{"compound": "LaB6", "space_group": "No. 221", "system": "(111)-oriented surface, 7.2 Å thick layer", "method": "RPBE+D3", "remark": "doubtful: it includes the strain energy of another functional's geometry", "γ_surf [J m-2]": 1.87}